Compound; Symmetry; Functional; Theoretical band gap [eV]
Hf₃Ti₃CoSeS; P6̄; HISS+SOC; 0.00
Pb₅Se₅Te; C2/m; MS-PBEl; 0.00